Calculations on O trapped at a vacancy of Ir in IrSi (Pnma) (O next to 2 Si and 1 Ir) with r2SCAN yield a lowest of the three local vibrational mode energies of O (host atoms fixed) of 49 meV, a second-lowest of the three local vibrational mode energies of O (host atoms fixed) of 58 meV and a highest vibrational mode energy ħω of O (host atoms fixed) of 78 meV.

Calculations on an interstitial O atom (Oᵢ) in NiAl (Pm3̄m) (minimum-energy oxygen site excluding zero-point vibrations, neighbors: 2 Al, 2 Ni) with r2SCAN yield a lowest of the three local vibrational mode energies of O (host atoms fixed) of 45 meV, a second-lowest of the three local vibrational mode energies of O (host atoms fixed) of 62 meV and a highest vibrational mode energy ħω of O (host atoms fixed) of 82 meV.

With r2SCAN, we obtain for an interstitial O atom (Oᵢ) in HfN (Fm3̄m) (lowest-energy site, O coordinated by 4 Hf and 4 N) a lowest of the three local vibrational mode energies of O (host atoms fixed) of 88 meV, a second-lowest of the three local vibrational mode energies of O (host atoms fixed) of 88 meV and a highest vibrational mode energy ħω of O (host atoms fixed) of 88 meV.

Calculations on O diffusing interstitially in TiSi₂ (Fddd) (highest-energy TS for 3D migration, O coordination: 3 Si + 1 Ti) with r2SCAN yield a vibrational quantum of O for the lower of two modes orthogonal to the reaction coordinate (rigid host) of 40 meV and a higher vibrational energy ħω of O perpendicular to the migration path (host atoms fixed) of 72 meV.